compound & space group & system & method & remark & result & expt. \\
\hline
SrSnO$_3$ & R$\bar{3}$c, #167 & - & r²SCAN & - & lattice constant a 5.750 Å; lattice constant c 13.90 Å & - \\
Y2ZrAs3 & I4/mmm & - & r²SCAN & - & lattice constant a 4.026 Å; lattice constant c 17.02 Å; density 5.944 g/cm³; mean distance to the nearest neighbour 2.799 Å; shortest distance between two atoms 2.758 Å & - \\
delta-AuSn & P63/mmc & - & r²SCAN & - & lattice constant a 4.357 Å; lattice constant c 5.595 Å & a = 4.35, c = 5.55 Å (NiAs type (B8)) \\
L12 NbRu3 & Pm-3m & Gd substituting for Nb, 1 in 8 & GGA-PBEsol & - & lattice constant a 3.871 Å; mean distance from the doped site to its 12 nearest neighbours 2.832 Å; change in volume per atom 1.556 % & - \\
Pd7In3 & C2/m & - & r²SCAN & - & lattice constant a 14.48 Å; lattice constant b 4.117 Å; lattice constant c 5.670 Å; density 11.11 g/cm³; mean distance to the nearest neighbour 2.750 Å; β of the conventional cell 105.5 ° & - \\
IrCo$_2$Pt & P4/nmm, #129 & Ga on the Pt site (Ga$_\text{Pt}$), sublattice concentration 1/8 & r²SCAN & - & lattice constant a 3.747 Å; lattice constant c 7.429 Å; mean distance from the doped site to its 12 nearest neighbours 2.712 Å; change in volume per atom -0.182 % & - \\
Fe$_2$Pd$_3$Ni$_3$ & Pmmm, #47 & Pt on the Ni site (Pt$_\text{Ni}$) (site 2 of 3), sublattice concentration 1/12 & r²SCAN & - & lattice constant a 3.690 Å; lattice constant b 3.734 Å; lattice constant c 7.474 Å; mean distance from the doped site to its 12 nearest neighbours 2.644 Å; change in volume per atom 1.401 % & - \\
Zr$_5$FeSb$_3$ & P6$_3$/mcm, #193 & Sn on the Sb site (Sn$_\text{Sb}$), sublattice concentration 1/12 & GGA-PBEsol & - & lattice constant a 8.547 Å; lattice constant c 5.725 Å; mean distance from the doped site to its 13 nearest neighbours 3.163 Å; change in volume per atom 0.162 % & - \\
KNaPdSe$_2$ & Cmc2$_1$, #36 & Fe on the Pd site (Fe$_\text{Pd}$), sublattice concentration 1/6 & r²SCAN & - & lattice constant a 3.762 Å; lattice constant b 11.53 Å; lattice constant c 11.63 Å; mean distance from the doped site to its 4 nearest neighbours 2.519 Å; change in volume per atom 0.563 % & - \\
Ta2Nb5 & C2/m & Sn substituting for Nb (next to 9 Nb and 5 Ta), 1 in 20 & r²SCAN & - & lattice constant a 9.905 Å; lattice constant b 4.699 Å; lattice constant c 5.484 Å; mean distance from the doped site to its 14 nearest neighbours 3.100 Å; change in volume per atom 0.632 % & - \\
HgZn$_4$Se$_2$Te$_3$ & R3m, #160 & - & HSE & - & lattice constant a 4.280 Å; lattice constant c 52.67 Å; density 5.980 g/cm³; mean distance to the nearest neighbour 2.592 Å; shortest distance between two atoms 2.475 Å & - \\
ZrCoSi & P4/nmm, #129 & - & r²SCAN & - & lattice constant a 3.738 Å; lattice constant c 6.399 Å; density 6.622 g/cm³; mean distance to the nearest neighbour 2.458 Å; shortest distance between two atoms 2.315 Å & - \\
Fe$_5$Ga$_3$ & Cmmm, #65 & - & r²SCAN & - & lattice constant a 7.439 Å; lattice constant b 7.639 Å; lattice constant c 3.570 Å & - \\
Ag$_8$CuIn$_5$ & P3m1, #156 & Pt on the Ag site (Pt$_\text{Ag}$) (site 2 of 8), x_Pt = 4.17% & r²SCAN & doubtful: the cells may differ in a second way, such as a distortion that only some of them made, so their differences needn't come from the stated change & lattice constant a 3.041 Å; lattice constant c 34.38 Å; mean distance from the doped site to its 12 nearest neighbours 2.963 Å; change in volume per atom 0.197 % & - \\
L12 NbRh$_3$ & - & Ta on the Rh site (Ta$_\text{Rh}$), x_Ta = 3.7% & GGA-PBEsol & - & lattice constant a 3.859 Å; mean distance from the doped site to its 12 nearest neighbours 2.760 Å; change in volume per atom 1.081 % & - \\
Ag4CuIn3 & P3m1 & - & r²SCAN & - & lattice constant a 3.097 Å; lattice constant c 18.25 Å; density 9.194 g/cm³; mean distance to the nearest neighbour 2.844 Å; shortest distance between two atoms 2.671 Å & - \\
VCoPtPd & I-4m2 & Rh substituting for Co, 1 in 8 & r²SCAN & doubtful & lattice constant a 3.816 Å; lattice constant c 7.576 Å; mean distance from the doped site to its 12 nearest neighbours 2.706 Å; change in volume per atom 0.487 % & - \\
FeGa$_3$ & P4$_2$/mnm, #136 & Sc on the Ga site (Sc$_\text{Ga}$) (2-fold site), sublattice concentration 1/24 & r²SCAN & - & lattice constant a 6.295 Å; lattice constant c 6.317 Å; mean distance from the doped site to its 2 nearest neighbours 2.555 Å; change in volume per atom 0.702 % & - \\
SnGe5Se3Te3 & Cm & In substituting for Ge (site 2 of 5), 20% In & r²SCAN & - & lattice constant a 15.04 Å; lattice constant b 4.109 Å; lattice constant c 12.06 Å; mean distance from the doped site to its 3 nearest neighbours 2.829 Å; change in volume per atom 1.308 % & - \\
Zn$_{17}$CdSe$_{18}$ & Cm, #8 & - & HSE & - & lattice constant a 7.009 Å; lattice constant b 12.14 Å; lattice constant c 19.99 Å & - \\
Ga$_2$AlBN$_4$ & P$\bar{4}$2m, #111 & Si on the B site (Si$_\text{B}$), sublattice concentration 1/4 & r²SCAN & - & lattice constant a 4.280 Å; lattice constant c 4.302 Å; mean distance from the doped site to its 4 nearest neighbours 1.777 Å; change in volume per atom 2.797 % & - \\
Pd2GeO6 & - & As substituting for O (next to 2 Ge and 1 Pd) in a sheet, 1 in 30 & HSE & - & lattice constant a 2.998 Å; lattice constant b 15.49 Å; height between the outermost atoms 2.862 Å; mean distance from the doped site to its 3 nearest neighbours 2.475 Å; change in area per atom 1.636 % & - \\
TiNiSb & F$\bar{4}$3m, #216 & Sn on the Sb site (Sn$_\text{Sb}$), sublattice concentration 1/8 & r²SCAN & - & lattice constant a 5.909 Å; mean distance from the doped site to its 4 nearest neighbours 2.584 Å; change in volume per atom -0.084 % & - \\
CaAl4O7 & C2/c & Cu substituting for Al (site 2 of 2), 1 in 16 & HSE & - & lattice constant a 12.92 Å; lattice constant b 8.889 Å; lattice constant c 5.454 Å; mean distance from the doped site to its 4 nearest neighbours 1.852 Å; change in volume per atom 0.651 % & - \\